DFT results

HSE06 gives oxygen interstitial near the heterointerface of an amorphous HfO2 film on amorphous InGa3Zn2O8 (0.2 Å into the amorphous InGa3Zn2O8 from interface 1, bonded to 1 Hf + 1 O + 1 Zn at charge 0, bonded to 1 Hf + 1 In + 1 Zn at charge -2) (remark: one site in one model; a metastable level; includes a wider rearrangement of the stack; the defect moves or rebonds away from this site; not converged with the cell's size; its depth differs with its charge; this method missed its lab check) a transition level above valence band of amorphous InGa3Zn2O8 (-1/-2) of 1.75 eV, a transition level below conduction band of amorphous InGa3Zn2O8 (-1/-2) of 1.11 eV, a transition level above valence band of amorphous HfO2 (-1/-2) of 1.20 eV and a transition level below conduction band of amorphous HfO2 (-1/-2) of 4.36 eV. HSE06 predicts that C on O's site near the interface of amorphous Al2O3 on amorphous InGa3Zn2O8 (1.0 Å into the amorphous InGa3Zn2O8 from interface 1) (remark: one site in one model; one charge is only metastable; the glass itself may hold the carrier; includes a wider rearrangement of the stack; this method missed its lab check) has a transition level above valence band of amorphous InGa3Zn2O8 (+2/+1) of 2.89 eV, a transition level above valence band of amorphous InGa3Zn2O8 (+1/0) of 2.88 eV, a transition level above valence band of amorphous InGa3Zn2O8 (0/-1) of 3.60 eV and a transition level above valence band of amorphous InGa3Zn2O8 (0/-2) of 3.24 eV.